First-principles data

Formula; Symmetry; observed; Functional; Lattice parameter a [Å]
Rb2SbBr6; Fm-3m; a = 10.67 Å (K2PtCl6 type); PBEsol; 10.62